{"formula": "FeB-type lanthanum monosilicide (102) surface", "xc": "r²SCAN+rVV10", "work function Φ [eV]": 3.19}
{"formula": "TaNb2O6 (001) surface", "sg": "P4_2/mnm, No. 136", "xc": "PBEsol", "work function Φ [eV]": 3.32}
{"formula": "HfTi2N3 (11-2) surface", "sg": "C2/m, No. 12", "xc": "r²SCAN", "work function Φ [eV]": 2.40}
{"formula": "TaMoB3 (170) surface", "sg": "Cmcm, No. 63", "xc": "r²SCAN", "work function Φ [eV]": 4.52}
{"formula": "Ca2Th3Ge3 (10-12) surface", "sg": "P6_3/mcm, No. 193", "xc": "PBEsol", "work function Φ [eV]": 3.13}
{"formula": "niobium diboride (001) surface", "sg": "C2/m, No. 12", "xc": "r²SCAN", "work function Φ [eV]": 6.35, "experimental value": "NbB2 (P6/mmm): work function 3.65 eV (probably effective work function, thermionic emission)"}
{"formula": "Ru4Si3 (010) surface", "sg": "Pnma, No. 62", "xc": "r²SCAN", "work function Φ [eV]": 4.79}
{"formula": "hafnium diantimonide (111) surface", "sg": "I4/mcm, No. 140", "xc": "r²SCAN+rVV10", "work function Φ [eV]": 4.56}